Calculated properties

Crystal; Symmetry; Theory; Remark; Energy of mixing from CuAlSeS and CuAlTeS in the P-4 structure [meV/atom]
ordered CuAlTe0.25Se0.75S; P1; HSE06; doubtful: it includes the strain energy of another functional's geometry; 5.173
ordered CuAlTe0.75Se0.25S; P1; HSE06; doubtful: it includes the strain energy of another functional's geometry; 4.876